Relaxed structures from a DFT study of the aqueous cleavage of the Si-Si bond of SiH(OH)2-SiH3 (a cluster model of silicon) by HF2⁻ with NH4⁺; 3 further explicit waters, its parts already together

They can include metastable forms and fragments. Learned potentials proposed many of the starting structures.

The reactants' complex (2 F, 17 H, 1 N, 5 O and 2 Si atoms, singlet), relaxed in B3LYP-D4 in a continuum of water:
27
pbc="F F F"
O 0.187 1.762 -0.291
Si 0.502 1.703 1.336
O 0.023 0.255 1.981
Si 2.802 1.849 1.792
F -1.649 -2.601 0.12
F -2.327 -0.744 1.285
N -1.393 -1.131 -2.289
O -2.519 1.029 -0.823
O 1.046 -1.981 0.528
O 1.27 -0.333 -1.621
H 0.633 1.071 -0.851
H -0.296 2.821 1.898
H -0.899 -0.069 1.8
H 3.356 3.127 1.271
H 3.059 1.787 3.256
H 3.519 0.722 1.138
H -1.994 -1.722 0.692
H -1.723 -1.419 -3.215
H -1.528 -1.89 -1.598
H -1.92 -0.298 -1.94
H -0.384 -0.886 -2.315
H -2.606 0.442 -0.041
H -1.634 1.434 -0.702
H 0.166 -2.368 0.341
H 0.837 -1.265 1.164
H 1.328 -0.993 -0.879
H 2.145 -0.305 -2.036

The products' complex (2 F, 17 H, 1 N, 5 O and 2 Si atoms, singlet), relaxed in B3LYP-D4 in a continuum of water:
27
pbc="F F F"
O 2.323 1.059 -1.841
Si 2.447 0.309 -0.407
O 1.648 0.995 0.821
Si 0.586 -2.858 2.003
F 1.845 -1.196 -0.598
F -0.893 0.873 0.867
N -1.21 -0.713 -1.261
O -0.152 1.494 -2.747
O -1.215 2.944 -0.735
O -1.92 -0.254 3.034
H 1.424 1.256 -2.23
H 3.866 0.182 -0.068
H 0.642 0.958 0.871
H -0.441 -2.643 0.958
H 1.683 -3.696 1.458
H 1.132 -1.56 2.462
H -1.169 2.209 -0.07
H -1.158 -0.172 -0.357
H -0.894 -0.079 -2.022
H -0.595 -1.532 -1.212
H -2.17 -1.023 -1.44
H -0.291 1.853 -3.636
H -0.585 2.128 -2.112
H -2.157 3.161 -0.813
H -0.031 -3.564 3.155
H -1.201 -0.305 3.68
H -1.515 0.176 2.24

An intermediate (2 F, 17 H, 1 N, 5 O and 2 Si atoms, singlet), relaxed in B3LYP-D4 in a continuum of water:
27
pbc="F F F"
O -0.13 1.653 0.374
Si 1.547 1.302 0.189
O 1.212 -0.211 -0.675
Si 2.617 0.273 2.026
F 1.917 2.862 0.988
F -1.289 -2.535 -2.241
N -1.81 -0.399 1.294
O -0.294 -2.496 0.239
O -1.948 1.554 -1.698
O -0.395 -0.406 -2.685
H -0.274 2.476 0.867
H 2.219 1.825 -1.03
H 0.857 -0.965 -0.166
H 2.449 -1.21 2.093
H 2.125 0.814 3.327
H 4.09 0.523 2.008
H 0.304 -0.294 -1.947
H -1.227 0.422 1.006
H -2.729 -0.344 0.844
H -1.933 -0.405 2.311
H -1.317 -1.271 0.987
H -0.139 -3.361 0.646
H -0.669 -2.67 -0.659
H -1.933 2.384 -2.197
H -1.3 1.681 -0.962
H -1.065 0.298 -2.463
H -0.884 -1.501 -2.478

An intermediate (2 F, 17 H, 1 N, 5 O and 2 Si atoms, singlet), relaxed in B3LYP-D4 in a continuum of water:
27
pbc="F F F"
O 0.08 1.378 -0.706
Si 1.545 0.486 -0.886
O 0.77 -1.019 -0.352
Si 3.142 0.607 0.851
F 2.323 1.988 -1.497
F -3.101 -1.606 0.152
N -1.735 0.561 1.285
O -1.779 0.703 -2.66
O 0.157 -1.242 2.45
O -1.448 -1.731 -1.528
H 0.216 2.33 -0.828
H 1.783 -0.122 -2.222
H 0.611 -1.115 0.608
H 3.009 -0.416 1.931
H 3.102 1.938 1.526
H 4.527 0.462 0.31
H -0.567 -1.503 -1.072
H -2.402 -0.127 0.885
H -2.238 1.308 1.773
H -1.136 0.956 0.524
H -1.113 0.051 1.94
H -1.378 0.859 -3.528
H -1.119 1.038 -2.008
H 0.915 -1.069 3.03
H -0.2 -2.093 2.749
H -1.626 -0.933 -2.092
H -2.339 -1.692 -0.633

An intermediate (2 F, 17 H, 1 N, 5 O and 2 Si atoms, singlet), relaxed in B3LYP-D4 in a continuum of water:
27
pbc="F F F"
O 0.752 1.582 -1.143
Si 2.007 0.559 -1.032
O 1.757 -0.689 -0.01
Si 0.052 3.267 1.467
F 3.293 1.393 -0.497
F -1.029 -1.441 -3.208
N -0.073 -2.768 -0.882
O -1.853 -1.165 0.656
O 0.25 -0.257 2.173
O -1.619 0.278 -1.647
H 0.508 2.185 -0.307
H 2.364 0.009 -2.342
H 1.257 -0.536 0.839
H -1.26 3.998 1.706
H 0.997 4.321 2.022
H 0.004 2.389 2.724
H -1.294 -0.676 -2.55
H -0.33 -2.538 -1.858
H 0.1 -3.773 -0.78
H -0.846 -2.455 -0.262
H 0.768 -2.221 -0.62
H -1.199 -0.828 1.313
H -2.69 -1.276 1.132
H 0.189 0.7 2.376
H 0.486 -0.688 3.01
H -1.782 -0.19 -0.788
H -0.807 0.821 -1.492
